DFT results

1. PbGe$_{2}$Br$_{6}$, 2D sheet: r2SCAN conduction band minimum below the vacuum level 4.18 eV
2. Rb$_{2}$O, (10$\bar{1}$0) thin film, about 14 Å thick, with Na for the outermost Rb: HSE06 conduction band minimum below the vacuum level 2.30 eV
3. Sn$_{2}$GeS$_{2}$Se$_{4}$ (C2/m), 2D sheet, 2 layers: SCAN+rVV10 conduction band minimum below the vacuum level 5.52 eV
4. Pd2Se3, sheet: HISS conduction band minimum below the vacuum level 4.30 eV
5. Mo2SeTe3 (P2/m), sheet, 4 layers: LDA conduction band minimum below the vacuum level 4.40 eV
6. InGaPSb (P3m1), (11-20) surface, 4.2 Å film: LDA conduction band minimum below the vacuum level 4.07 eV
7. (1 1 0) TlInF$_{3}$ surface (C2/m), 4.2 Å film: r²SCAN+SOC conduction band minimum below the vacuum level 3.07 eV
8. MnCoO4 (Imma), (110) surface, 8.0 Å film: r²SCAN+rVV10 (remark: doubtful: the run may have ended in a false, metastable or unconverged electronic or spin state) conduction band minimum below the vacuum level 6.52 eV
9. SrGeF, (11$\bar{2}$0) thin film, about 8 Å thick (on the ordered crystal's own axes), with Sn for the outermost Ge: r2SCAN conduction band minimum below the vacuum level 3.24 eV
10. (10$\bar{1}$0) Pb$_{2}$Sn$_{2}$S$_{3}$Se surface (R$\bar{3}$m), 4.8 Å film: SOGGA conduction band minimum below the vacuum level 4.19 eV
11. (11$\bar{2}$0) Sr$_{2}$TeBr$_{2}$ surface (P$\bar{3}$m1), 9.5 Å film: HSE06 conduction band minimum below the vacuum level 2.00 eV
12. InSbSTe2 (Pm), sheet, 1 layer: HSE06+D3 (remark: doubtful) conduction band minimum below the vacuum level 4.75 eV
13. Rb2MgHF3 (Immm), (100) surface, 4.0 Å film: HISS+SOC conduction band minimum below the vacuum level 0.49 eV
14. TlO4Br (Pnma), (001) surface, 11.4 Å film: LDA conduction band minimum below the vacuum level 4.65 eV
15. CaY2As2 (P4/mbm), (100) surface, 7.8 Å film: v2-sregTM conduction band minimum below the vacuum level 3.44 eV
16. (11$\bar{2}$0) MgZn$_{3}$S$_{3}$Se surface (P3m1), 7.8 Å film: MS1 conduction band minimum below the vacuum level 3.17 eV